First-principles data

According to DFT (r2SCAN), Ca5N2Se2 [C2/m] has a volume of 21.8 Å³/atom.

According to PET-OMat-S (machine-learned potential), orthorhombic bismuth manganese trioxide (remark: doubtful: it relaxed to a cell whose proportions differ from the given one's by over 8%) has a volume of 12.7 Å³/atom.

According to optB88-vdW, TaMoWAl [I4/mmm] has a volume of 16.4 Å³/atom.

At the PET-OMat-S (machine-learned potential) level, Ru1 Se1 Te1 Zr6 [P-6] shows a volume of 20.9 Å³/atom.

At the DFT (PBEsol) level, ordered Ta₀.₇₅Nb₀.₂₅Co₂Al [Pm-3m] shows a volume of 12.8 Å³/atom.

At the DFT (r2SCAN) level, Cu5 Pt1 [P2/m] shows a volume of 12.3 Å³/atom.

According to DFT (PBEsol), HfMo3 [Immm] has a volume of 16.4 Å³/atom.

At the EAM (force field) level, Mo4 Pd5 Pt3 [C2] shows a volume of 15.5 Å³/atom.

At the PET-OMat-S (machine-learned potential) level, CsCuS [Cmcm] shows a volume of 34.5 Å³/atom.

At the vdW-DF2 level, Cs2 I4 Mg1 [I4/mmm] shows a volume of 49.2 Å³/atom.

At the DFT (PBEsol) level, Pt12 Ta3 V1 [Fmm2] shows a volume of 15.2 Å³/atom.

At the DFT (PBEsol) level, Cd1 Cu2 Ge1 S2 Se2 [Fmm2] shows a volume of 21.0 Å³/atom.

According to DFT (PBEsol), Ba2Au2SnAs [P-6m2] has a volume of 28.8 Å³/atom.

According to DFT (PBEsol), Au1 Ca1 Ga1 Mg2 [Fmm2] has a volume of 22.1 Å³/atom.

According to r2SCAN+D3(BJ), S5 Se1 Sn3 [P31m] has a volume of 23.6 Å³/atom.

At the SevenNet-l3i5 (machine-learned potential) level, Ag2 F8 Sb1 [C2/m] shows a volume of 16.6 Å³/atom.